Computed values

[PBE+D3] rhombohedral CsGeBr3 [No. 160], (11-20) slab, 8.0 Å film (remark: doubtful: it includes the strain energy of another functional's geometry): surface energy per unit area = 0.19 J m⁻²
[PW91] C49 HfSi2 [No. 63], (001) slab, 5.5 Å film (remark: doubtful: it includes the strain energy of another functional's geometry): surface energy per unit area = 1.63 J m⁻²
[GGA-PBE] NbRu3Al2 [No. 164], (10-10) slab, 15.0 Å film: surface energy per unit area = 2.51 J m⁻²
[GGA-PBE] B20 CoSi [No. 198], (001) slab, 4.4 Å film (remark: doubtful: it includes the strain energy of another functional's geometry): surface energy per unit area = 1.84 J m⁻²
[WC] BCT-ZnO, (100) slab, 5.5 Å film (remark: doubtful: it includes the strain energy of another functional's geometry): surface energy per unit area = 0.85 J m⁻²
[GGA-PBE] LaMn2Ge2 [No. 139], (101) slab, 3.8 Å film: surface energy per unit area = 1.36 J m⁻²
[GGA-PBEsol] CdGeN2 [No. 156], (11-20) slab, 4.9 Å film: surface energy per unit area = 0.97 J m⁻²
[PBE+D4] AlN [No. 225], (110) slab, 7.2 Å film (remark: doubtful: it includes the strain energy of another functional's geometry): surface energy per unit area = 3.85 J m⁻²